Calculated properties

Compound	Space group	Case	Functional	Result	experiment
Zn₃SnSe₅	P-42₁m	-	r²SCAN+rVV10	mass density 5.33 g cm⁻³; energy relative to the most stable decomposition products 20 meV/atom; cohesive energy (E_coh) 3.13 eV atom⁻¹	-
Sn₂Sb₂O₅	P2₁/c	-	r2SCAN	mass density 6.70 g cm⁻³; energy relative to the most stable decomposition products 63 meV/atom; cohesive energy (E_coh) 4.31 eV atom⁻¹; N(E_F) 0.09 per eV per atom	-
Sr₂ZnO₃	Pnma	-	r2SCAN	mass density 5.47 g cm⁻³; cohesive energy (E_coh) 4.80 eV atom⁻¹	-
CrPoAt	P2₁/m	-	r²SCAN+rVV10	mass density 8.08 g cm⁻³; energy relative to the most stable decomposition products -13 meV/atom	-
Fe3Ni3C	Pbcm	-	PBEsol	mass density 8.44 g cm⁻³; energy relative to the most stable decomposition products 134 meV/atom; N(E_F) 0.65 per eV per atom	-
Ba₂SmMgN₃	Cm	-	r2SCAN	mass density 5.77 g cm⁻³; energy relative to the most stable decomposition products 94 meV/atom	-
La₄O₅	P-3m1	-	r2SCAN	mass density 6.32 g cm⁻³; cohesive energy (E_coh) 6.72 eV atom⁻¹	-
Ba₂CuTe₃	P-1	-	r2SCAN	mass density 5.33 g cm⁻³; energy relative to the most stable decomposition products 33 meV/atom; cohesive energy (E_coh) 3.87 eV atom⁻¹; N(E_F) 0.11 per eV per atom	-
Zr₅Bi₂As	I4/mcm	spin-unpolarized	r²SCAN+rVV10	mass density 9.06 g cm⁻³; cohesive energy (E_coh) 5.42 eV atom⁻¹; N(E_F) 0.781 per eV per atom	-
Zr2GeO6	P42/nmc	-	r2SCAN	mass density 5.28 g cm⁻³; energy relative to the most stable decomposition products 133 meV/atom; cohesive energy (E_coh) 6.57 eV atom⁻¹	-
YCo₂Cu₃	P6/mmm	-	PBEsol	mass density 8.06 g cm⁻³; energy relative to the most stable decomposition products 115 meV/atom; N(E_F) 0.84 per eV per atom	-
alpha-SnSe	Pnma	spin-unpolarized	r²SCAN+rVV10	mass density 6.04 g cm⁻³; cohesive energy (E_coh) 3.56 eV atom⁻¹	SnSe (Pnma): density 6.179 g/cm³, cohesive energy 619 kJ/mol (heats of formation)
Sc5Hf3Ni8	Pm-3m	-	PBEsol	mass density 8.31 g cm⁻³; energy relative to the most stable decomposition products 33 meV/atom; N(E_F) 0.77 per eV per atom	-
Sc₃InSe₆	C2/m	-	r²SCAN+rVV10	mass density 4.77 g cm⁻³; energy relative to the most stable decomposition products 55 meV/atom; cohesive energy (E_coh) 4.75 eV atom⁻¹	-
Ti₅Co₈Cu₂In₅	I4/m	-	r2SCAN	mass density 8.22 g cm⁻³; energy relative to the most stable decomposition products 19 meV/atom; cohesive energy (E_coh) 4.29 eV atom⁻¹; N(E_F) 0.38 per eV per atom	-
CuFeSc₂O₅	P6₃/mmc	-	r²SCAN+U	mass density 4.44 g cm⁻³; energy relative to the most stable decomposition products 24 meV/atom	-
FeAlGe₂	P4/nmm	-	r2SCAN	mass density 5.85 g cm⁻³; energy relative to the most stable decomposition products 222 meV/atom; cohesive energy (E_coh) 3.90 eV atom⁻¹; N(E_F) 0.28 per eV per atom	-
Cs₂ZnPb	Cmcm	-	r2SCAN	mass density 4.94 g cm⁻³; energy relative to the most stable decomposition products -11 meV/atom; cohesive energy (E_coh) 1.64 eV atom⁻¹	-
Ir₃Si₄	Pnma	-	r2SCAN	mass density 11.27 g cm⁻³; cohesive energy (E_coh) 6.43 eV atom⁻¹; N(E_F) 0.11 per eV per atom	density 11.36 g/cm³ (Rh3Si4 type, powder, X-ray density)
InHf₃N₅	C2/m	-	r2SCAN	mass density 9.91 g cm⁻³; energy relative to the most stable decomposition products 116 meV/atom; cohesive energy (E_coh) 6.41 eV atom⁻¹	-
2H-NbSe₂	P6₃/mmc	-	r2SCAN	mass density 5.86 g cm⁻³; energy relative to the most stable decomposition products -57 meV/atom; cohesive energy (E_coh) 4.84 eV atom⁻¹; N(E_F) 0.26 per eV per atom	density 6.3 g/cm³ (2H)
Mg₂Sc₂Se₅	P2/m	-	r²SCAN+rVV10	mass density 4.42 g cm⁻³; energy relative to the most stable decomposition products 6 meV/atom; cohesive energy (E_coh) 4.59 eV atom⁻¹	-
BaV₂Sb₂	I4/mmm	-	r2SCAN	mass density 5.71 g cm⁻³; energy relative to the most stable decomposition products 117 meV/atom; cohesive energy (E_coh) 3.84 eV atom⁻¹; N(E_F) 0.48 per eV per atom	-
AgAu₄Zn₄Ga	P4/m	-	r²SCAN+rVV10	mass density 13.05 g cm⁻³; energy relative to the most stable decomposition products 48 meV/atom; cohesive energy (E_coh) 2.94 eV atom⁻¹; N(E_F) 0.21 per eV per atom	-